Computed values

MnRh2Al3 in P4/mmm by PBEsol+SOC -> magnetic moment 0.37 μB per atom
GeRh2Zn in Fm-3m by rSCAN -> formation energy -0.52 eV per atom